Simulation summary

Within r2SCAN+rVV10, PuBrCl3 [Cmcm] is found to have an electron band mass of 3.60 m₀.
Within HSE06, Sc2RuPdC [P4/mmm] is found to have a calculated electronic band gap of 0.0 eV.